First-principles data

At the HSE06 hybrid DFT level, Cr2VNb2N5 (P1) (remark: doubtful) shows a largest atomic spin magnetic moment of 2.700 μB.
According to DFT (PBEsol), Chevrel-phase Mo6S8U ((10-10)-plane biaxial strain: +3%) (remark: doubtful: the result may have an error that comes from the set-up or the analysis) has a largest atomic spin magnetic moment of 2.078 μB.